When a Ga atom (bonded to 5 O; 3.86 Å from the defect) at interstitial H (charge -1; as a hydroxyl; nearest metals Ga at 2.4 Å, Ga at 2.4 Å, Ga at 2.5 Å, In at 2.7 Å and In at 2.9 Å) in amorphous In-Ga-Zn-O (In:Ga:Zn = 1:4:1) is calculated with r2SCAN meta-GGA (remark: such values missed their lab check; a learned potential made the glass; metals trap two of the electrons, and in HSE06 such forms are almost never as stable as charge +1; includes a lasting rearrangement of the glass), the ⁷¹Ga quadrupolar coupling constant C_Q is 9.7 MHz and the electric field gradient asymmetry parameter is 0.54.
We ran r2SCAN meta-GGA on a Ga atom (bonded to 4 O and 1 H; to 5 O without the defect; 1.73 Å from the defect) at an O vacancy holding two H (charge 0; as two H on metals; the missing O was bonded to 1 In, 1 Ga and 2 Zn; nearest metals Zn at 1.9 Å, Ga at 1.9 Å, Zn at 2.2 Å, In at 2.8 Å and Ga at 3.4 Å) in amorphous In-Ga-Zn-O (In:Ga:Zn = 3:1:2) (remark: such values missed their lab check; a learned potential made the glass) and found that its ⁷¹Ga quadrupolar coupling constant C_Q is 10.1 MHz and its electric field gradient asymmetry parameter is 0.43.
When a Ga atom (bonded to 4 O at 1.80 to 1.86 Å) in low-density amorphous InGaZnO4 (5.53 g/cm³) (defect-free, quenched sample 1) is calculated with r2SCAN meta-GGA (remark: such values missed their lab check; a learned potential made the glass), the ⁷¹Ga quadrupolar coupling constant C_Q is -16.9 MHz and the electric field gradient asymmetry parameter is 0.82.
When a Ga atom (bonded to 4 O; 3.69 Å from the defect) at an O vacancy holding one H (charge +1; as H on metal; the missing O was bonded to 1 Ga and 2 Zn; nearest metals Ga at 1.8 Å, Zn at 1.9 Å, Zn at 2.3 Å, Zn at 2.6 Å and Ga at 3.3 Å) in amorphous In-Ga-Zn oxide (In:Ga:Zn = 1:3:6) is calculated with HSE06 on r2SCAN geometries (remark: such values missed their lab check; a learned potential made the glass), the ⁷¹Ga quadrupolar coupling constant C_Q is -7.7 MHz.